(001) silicon with a nitrided SiO₂ dielectric, Si dangling bond (backed by three Si, a model of the Pb1 centre) (charge -1; 0.3 Å into the Si from the interface; nearest its centre are Si at 0.0 Å, Si at 2.3 Å and Si at 2.4 Å) in a stack by PBEsol on HSE06 geometries (remark: atoms' shifts narrowly missed their lab check; one small model of the interface) -> initial-state Si 2p binding-energy shift caused by the defect (one atom 4.0 Å from the defect's centre, the lower in value of 2 sorts there) -0.44 eV, initial-state Si 2p binding-energy shift caused by the defect (one atom 4.0 Å from the defect's centre, the higher in value of 2 sorts there) -0.35 eV, initial-state O 1s binding-energy shift caused by the defect (one atom 4.1 Å from the defect's centre) -0.35 eV, initial-state O 1s binding-energy shift caused by the defect (one atom 4.2 Å from the defect's centre) -0.35 eV